Simulation summary

r2SCAN+rVV10 gives the band of the O-H stretch of weakly hydrogen-bonded OH bonded to two Al (3 modes per cell) at the reacting site after the step O-H* + HfBr4 → O-HfBr3* + HBr on hydroxylated α-Al2O3(0001), with 15.3 bridging OH per nm² (1.4 nm² cell) (remark: not checked against measurements; the product may have lower forms) an IIR per cell (E ⊥ surface) of 290 km/mol.

r2SCAN+rVV10 predicts that the band of the torsion of OH bonded to Hf (the higher in wavenumber of 2 such; one mode per cell) at the reacting site before the step O-Hf(C5H5)(OH)2* + H2O → O-Hf(OH)3* + CpH (earlier: HfCp(NMe2)3 binds at O-H and loses NMe2 as HNMe2, then H2O replaces the grafted group's NMe2 with OH, releasing HNMe2 (twice)) on (101) surface of α-cristobalite SiO₂ with 4.9 Q³ silanols/nm² (cell covering 1.6 square nanometres) (remark: not checked against measurements; less sure, as it couples to atoms that were held) has an IIR per cell (E ⊥ surface) of 53 km/mol.

PBEsol predicts that the band of the in-plane vibration of H bonded to three Mo (the higher in wavenumber of 2 such; one mode per cell) at the reacting site before the step Et* + H* → C2H6 (earlier: C2H6 dissociates at a bond to H) on Mo(110) with no preadsorbed species (cell covering 1.1 square nanometres) (remark: not checked against measurements) has an IIR per cell (E ⊥ surface) of 0.0 km/mol.

rev-vdW-DF2 predicts that the band of the antisymmetric Ti-O stretch of OH bonded to three Ti (8 modes per cell) on TiN(111) with a full next-N-site layer of O, one in three of them bearing H (cell covering 0.9 square nanometres) (remark: not checked against measurements; an idealized termination) has an IIR per cell (E ⊥ surface) of 0.0 km/mol.

r2SCAN+rVV10 predicts that the band of the bend of OH bonded to two Hf (the lower in wavenumber of 2 such; 2 modes per cell) at the reacting site before the step O-H* + SiH3(NSi2H6) → O-SiH3* + disilazane on hydroxylated monoclinic HfO₂(-111) with terminal and bridging OH densities of 2.3 and 2.3 nm⁻² respectively (cell covering 1.3 square nanometres) (remark: not checked against measurements) has an IIR per cell (E ⊥ surface) of 58 km/mol.

PBEsol predicts that the band of the bend of CH bonded to two C and Ir (mixed with the C-C stretch of CH bonded to two C and Ir; the 3rd highest in wavenumber of 5 such; 2 modes per cell) at the reacting site before the step C5H5* + H* → CpH (earlier: CpH dissociates at a bond to H) on bare Ir(111) (1.0 nm² cell) (remark: not checked against measurements) has an IIR per cell (E ⊥ surface) of 0.2 km/mol.

r2SCAN+rVV10 predicts that the band of the antisymmetric Si-N stretch of NH bonded to two Si (mixed with the bend of NH bonded to two Si; 9 modes per cell) on β-Si3N4(0001) with 6.0 Cl and 6.0 NH per nm² (cell covering 1.5 square nanometres) (remark: not checked against measurements) has an IIR per cell (E ⊥ surface) of 12 km/mol.

r2SCAN+rVV10 gives the band of the symmetric Sn-C stretch of CH3 bonded to Sn (one mode per cell) at the reacting site before the step O-SnMe3* + H2O → O-SnMe2(OH)* + CH4 (earlier: SnMe4 binds at O-H and loses Me as CH4) on amorphous InGaZnO4 with 6.9 OH per nm² (1.2 nm² cell) (remark: not checked against measurements; one small patch, and a learned potential made the glass) an IIR per cell (E ⊥ surface) of 3.5 km/mol.

PBEsol gives the band of the bend of OH bonded to two Zr (the 3rd highest in wavenumber of 4 such; one mode per cell) at the reacting site after the step O-H* + HfCl4 → O-HfCl3* + HCl on hydroxylated (001)-oriented monoclinic ZrO₂ surface with 7.5 × 10¹⁴ bridging OH/cm² (cell covering 1.1 square nanometres) (remark: not checked against measurements; the product may have lower forms; rough, from few k-points) a sum of the two in-plane components of the infrared intensity per cell of 130 km/mol.

PBEsol gives the band of the Si-Si stretch of SiH bonded to two Cl and Si (mixed with the symmetric Si-Cl stretch of Cl bonded to Si; motion of the slab's own bonds; one mode per cell) at the reacting site after the step SiH2Cl2(g) → SiHCl2* + H* (at two neighbouring top atoms (bare Si and bare Si)) on (111)-oriented silicon with hydrogen surface termination outside the reaction site (cell covering 1.2 square nanometres) (remark: not checked against measurements; the product may have lower forms; less sure, as it couples to atoms that were held; rough, from few k-points) a sum of the two in-plane components of the infrared intensity per cell of 1.2 km/mol.

r2SCAN+rVV10 predicts that the band of the in-plane vibration of H bonded to three Ru (mixed with the up-and-down vibration of H bonded to three Ru; the higher in wavenumber of 2 such; one mode per cell) at the reacting site after the step C5H5* → C5H4* + H* (earlier: Cp is adsorbed alone) on bare Ru(0001) (1.0 nm² cell) (remark: not checked against measurements; the product may have lower forms) has an IIR per cell (E ⊥ surface) of 0.6 km/mol.

r2SCAN+rVV10 predicts that the band of the antisymmetric As-H stretch of AsH2 bonded to Ge (one mode per cell) at the reacting site after the step AsH3(g) + H* → AsH2* + H2(g) (at a surface Ge atom) on H-covered Ge(111) (1.2 nm² cell) (remark: not checked against measurements; the product may have lower forms) has an IIR per cell (E ⊥ surface) of 0.0 km/mol.

r2SCAN+rVV10 gives the band of the symmetric Si-C stretch of CH3 bonded to Si (one mode per cell) at the reacting site before the step SiMe3* → SiMe2* + Me* (earlier: SiMe3(NMe2) dissociates at its bond to NMe2) on Al(111) with no preadsorbed species (cell covering 1.1 square nanometres) (remark: not checked against measurements) an IIR per cell (E ⊥ surface) of 7.1 km/mol.

PBEsol predicts that the band of the skeletal bend at Mo bonded to Cl and three O (mixed with the skeletal bend at Ga bonded to three As and O; one mode per cell) at the reacting site after the step O-H* + MoO2Cl2 → O-MoO2Cl* + HCl on GaAs(110), with one OH on each top Ga and one H on each top As (1.4 nm² cell) (remark: not checked against measurements; the product may have lower forms) has an IIR per cell (E ⊥ surface) of 1.5 km/mol.

rev-vdW-DF2 predicts that the band of the symmetric Si-C stretch of CH3 bonded to Si (one mode per cell) at the reacting site after the step N-H* + SiMe3(NMe2) → N-SiMe3* + HNMe2 on GaN(10-10) with NH₂ and H coadsorbed one per site on all first-layer Ga and N atoms respectively (cell covering 1.0 square nanometres) (remark: not checked against measurements; the product may have lower forms) has an IIR per cell (E ⊥ surface) of 0.0 km/mol.

PBEsol gives the band of the antisymmetric Mo-O stretch of O bonded to Mo and Rh (one mode per cell) at the reacting site after the step MoO2Cl2 → MoO2Cl* + Cl* on Rh(111) with no preadsorbed species (cell covering 1.0 square nanometres) (remark: not checked against measurements; the product may have lower forms) an IIR per cell (E ⊥ surface) of 0.0 km/mol.